| compound | symmetry | system | method | remark | ¹³⁹La isotropic hyperfine coupling constant [MHz] | anisotropic ¹³⁹La hyperfine coupling constant b (A∥ = a + 2b) [MHz] |
|---|---|---|---|---|---|---|
| hexagonal La2O3 | P-3m1, No. 164 | H–Sr defect pair (H_{i}–Sr_{La}), charge -1, spin 1/2, about Cs symmetry, nucleus: La with 7 O at 2.32 to 2.77 Å, 4.78 Å from the atom with the most spin, mean of 2 alike | HSE | this charge is never the stable one; the isotropic part lacks core polarization | 24.3 | 3.75 |